DFT results

* InGaZnO4 in the amorphous state, Zn atom (bonded to 5 O; 2.88 Å from the defect) at interstitial H (charge -1; as a hydroxyl; nearest metals Zn at 2.4 Å, Zn at 2.4 Å, Zn at 2.4 Å, Zn at 2.9 Å and Zn at 3.0 Å): LAK on r2SCAN geometries (remark: such values missed their lab check; a learned potential made the glass; metals trap two of the electrons, and in HSE06 such forms are almost never as stable as charge +1; includes a lasting rearrangement of the glass) quadrupole coupling C_Q of ⁶⁷Zn -16.7 MHz